First-principles data

[r2SCAN] CuScZrS4 (Imma), at 300 K: lattice thermal conductivity within one 100 nm grain (a) = 2.9 W/(m K), lattice thermal conductivity within one 100 nm grain (b) = 2.7 W/(m K), lattice thermal conductivity within one 100 nm grain (c) = 2.4 W/(m K)